{"compound": "P substituting for Al at the (211) twin boundary in θ-CuAl2", "system": "1.36 solute atoms per nm²", "method": "GGA-PBEsol", "remark": "not checked against measurements; may include another fault beside the boundary", "segregation energy from the same sort of site in bulk CuAl2 (negative if bound) at the most stable site [eV]": -0.30}
{"compound": "4H-SiC", "space_group": "P63mc", "system": "cobalt substituting for carbon (Co_C), on the 2a site with 4 Si neighbours at a mean 1.89 Å", "method": "r²SCAN", "closest cobalt–carbon distance, charge state -1 [Å]": 2.05, "off-centre displacement of the Co atom at charge -1 [Å]": 1.61}
{"compound": "t-phase ZrO2 (P42/nmc) with 6.25% Y (cation-site basis) and 1.56% compensating O vacancies (O-site basis)", "system": "clamped to the polar phase's (001) plane at -2% biaxial strain, in its own lowest orientation, one quasi-random Zr30Y2O63 cell", "method": "r²SCAN+rVV10", "average Bader charge per Y atom [e]": 2.26, "average Bader charge per Zr atom [e]": 2.69, "average Bader charge per O atom [e]": -1.35}
{"compound": "dissociative electron ionisation of an isolated RuHCl3 molecule into RuHCl2⁺, atomic chlorine and 2 outgoing electrons", "method": "r²SCAN-D4//ωB97X-D3(BJ)", "remark": "not checked against measurements; a ground state's spin is unsure", "minimum energy thermochemically required for the reaction at 0 K [eV]": 12.10}
{"compound": "bare TiN(100)", "system": "C atom (in C8H10O2Ru; bonded to 3 C and Ru; one of 2 alike) of the adsorbed product of the step Ru(dmbd)(CO)3 → Ru(dmbd)(CO)2* + CO* (dmbd = 2,3-dimethylbutadiene), coverage 0.86 per nm²", "method": "RPBE ΔSCF on r²SCAN+rVV10 geometries", "remark": "not checked against measurements; the product may have lower forms; a charge-transfer final state, so the main line may lie higher", "core-level C 1s binding-energy shift (relative to C bonded to 3 C and Ru in gaseous Ru(dmbd)(CO)3, after adding the adsorbate-free surface's work function) [eV]": -3.28}
{"compound": "Mo", "space_group": "Im-3m", "system": "step along [1-10] on the (110) surface, unreconstructed, one layer high, from the vicinal (3 3 -2) surface with terraces 4.7 Å wide", "method": "r²SCAN+rVV10 on rescaled PBEsol geometries", "remark": "this method missed its lab check", "energy to form one repeat length of step edge [meV]": 798, "formation energy per unit length of step edge [meV/Å]": 179.2}
{"compound": "the gas-phase reaction MoF5(NCO) → MoF5 + NCO", "method": "a collision-limit estimate on ωB97M(2)//PBE0-D3(BJ)", "remark": "not checked against measurements", "common logarithm of an upper bound on the high-pressure-limit rate constant in s⁻¹ at 200 °C": -7.2, "common logarithm of an upper bound on the high-pressure-limit rate constant in s⁻¹ at 300 °C": -2.5, "common logarithm of an upper bound on the high-pressure-limit rate constant in s⁻¹ at 400 °C": 0.7}
{"compound": "single V atom on free-standing ML 1H-TaS2 with one empty S column", "system": "at the transition state for passing through", "method": "rev-vdW-DF2", "perpendicular distance from the mid-plane of the sheet [Å]": 0.39, "atoms-in-molecules (AIM) charge on V [e]": 0.56, "Hirshfeld magnetic moment of V [μB]": 0.00, "total magnetic moment [μB]": 0, "shortest V-Ta distance [Å]": 2.38, "shortest V-S distance [Å]": 2.45}